{"formula": "Cr4NbN5", "sg": "P-6m2", "case": "element: Cr", "xc": "r2SCAN+U+V (U and V by linear response)", "largest moment of an atom by r2SCAN+U+V [μB]": 2.56}
{"formula": "infinite-layer SrFeO2", "case": "element: Fe", "xc": "r2SCAN+U+V (U and V by linear response)", "largest moment of an atom by r2SCAN+U+V [μB]": 3.39}